{"compound": "wurtzite zinc(II) oxide", "space_group": "P6₃mc", "system": "gap: name QSGW with the vertex gap 4.046 direct_gap 4.046, wavelength: 222", "method": "DFT-r2SCAN", "optical absorption coefficient α at 222 nm [per μm]": 18.74, "theoretical Kane energy parameter of the lowest vertical band-to-band transition [eV]": 3.18}